First-principles data

Cu2Te in C2/m; r2SCAN+rVV10 (remark: without scattering by electrons; metallic, and in good metals electrons carry most of the heat; the lattice part leaves out scattering by electrons, so may be too high); κ_L along a at room temperature (BTE, r2SCAN) 2.13 W/m-K; r2SCAN lattice thermal conductivity κ_L in the b direction at room temperature from the phonon Boltzmann equation 1.76 W/m-K; lattice thermal conductivity along the c axis at room temperature (BTE, r2SCAN) 0.80 W/m-K; isotropic average of the lattice thermal conductivity tensor at room temperature without isotopic disorder (phonon Boltzmann equation, r2SCAN meta-GGA) 1.56 W/m-K; lattice contribution to the thermal conductivity at room temperature, maximized over direction (Boltzmann equation, r2SCAN functional) 2.13 W/m-K; vs expt.: Cu2Te (phase not stated): thermal conductivity 4 W/(m K) (polycrystal, 300 K, total, spark plasma sintered, heavily p-type from probable Cu vacancies)
Cd2 Na2 Te5 Tl3 in C2/m; r2SCAN+rVV10; net magnetic moment μ 0.00 Bohr magnetons per atom
Ba3 Cr1 S5 in P63/mcm; r2SCAN, from the optical spectrum; intraband plasma frequency 2.61 eV
Al1 Ge1 P1 in P3m1; r²SCAN; crystallographic density D_x 3.38 g/cm3; energy relative to competing phases 63 meV per atom; cohesive energy 4.06 eV/atom
Al2 O7 Si2 in C2/c; r²SCAN; crystallographic density D_x 3.19 g/cm3; energy relative to competing phases 8 meV per atom; cohesive energy 6.44 eV/atom; vs expt.: Al2 O7 Si2 (metakaolinite): density 2.6 g/cm³ (298 K)
Ge2 Se2 Te1 in Cc, gap: HSE06, wavelength: 589, thickness: 500; an independent-particle absorption spectrum (r2SCAN+rVV10, shifted to HSE06's gap); calculated optical absorption edge minus bandgap 0.17 eV; refractive index at 589 nm 3.44; birefringence Δn at 589 nm 0.930
ordered CdSnSb0.5P1.5 in C2; TASK; calculated min. direct gap minus E_g (TASK mGGA) 0.00 eV
Ba3WO6 in Fm-3m; r²SCAN; formation energy -2.83 eV/atom
O1 Te1 Zr1 in P4/nmm, temperature: 900, bands: hse06, doping: 21; Boltzmann transport in two models of scattering (r2SCAN's bands fitted to HSE06's, with spin-orbit coupling); two-signed Seebeck coefficient at 900 K -223 μV K⁻¹
stillwellite-type PrGeBO5 in P31; HSE06 (remark: 4f levels left out); calculated lowest direct bandgap 6.09 eV
ordered Hf0.5Zr0.5O2 in P21/c; r2SCAN+rVV10; bulk modulus K 224 GPa
(11-20)-oriented Cu1 Rb3 Se2 surface in R-3c; r2SCAN+rVV10; IP 2.70 eV
HfTi4N4 in I4/m; the Boltzmann equation for a metal (r2SCAN, scaled by Ziman's formula, with PBEsol's spin-orbit correction); r2SCAN Ziman electron-phonon resistivity at 77 K, SOC-corrected where applicable 3.34 uOhm cm
Ga1 La3 O6 in Cmc21; Boltzmann equation in r2SCAN; off-diagonal fraction κ_OD/κ_L at room temperature (BTE, r2SCAN) 11.50 %; κ_L anisotropy (max/min) at room temperature from the r²SCAN phonon BTE 1.66; worst-direction phonon thermal conductivity k_ph at room temperature (Boltzmann transport, r2SCAN) 2.52 W/m-K; mean relative spectral width of the phonon modes at room temperature from Boltzmann transport theory at the r²SCAN level 2.58 %; Tr(κ_L)/3 at room temperature from DFT (r2SCAN) and the Boltzmann transport equation 3.22 W/m-K; direction-averaged κ_L (r2SCAN, 300 K, 20 nm grains) 1.46 W/m-K
O17 Pb15 Ti1 in Pmm2; HSE06, on the structure from r2SCAN+rVV10, of the electrons alone, at long wavelengths; birefringence at the HSE06 level 0.112; HSE06 refractive index 2.408
α-Mg3Bi2 in P-3m1; Meep, on r2SCAN with the gap of HSE06; WGP extinction ratio at 193 nm 7.7 dB; wire grid polarizer transmission (193 nm) 27 %
BiAs3Te6 in R3m, (10-17) surface; r2SCAN+rVV10; E_surf 0.36 J/m^2
Sr2CuO4 in I4/mmm; r²SCAN; shear modulus G 67 GPa; Young's modulus E 170 GPa
O3 Ti2 in C2/c; r2SCAN+U (remark: the magnetic order is undecided); largest site-resolved magnetic moment 0.64 μB; magnetisation μ_0M 0.00 T
Cr5Si in Cmmm; PBEsol; net magnetic moment μ 0.00 Bohr magnetons per atom
Sn2Te3 in Pnma; HSE06 (remark: without spin-orbit coupling); calculated band gap 0.06 eV
P1 V2 in Pnma; r²SCAN; volume 12.6 Å³ per atom
Y2Co2O7 in Fd-3m, (110) surface; r²SCAN; E_surf 1.29 J/m^2
Co3 Pd4 in R-3m, gap: HSE06, wavelength: 365, period: 100, width: 30, height: 150; Meep, on PBEsol; WGP extinction ratio at 365 nm 25.5 dB; wire grid polarizer transmission (365 nm) 71 %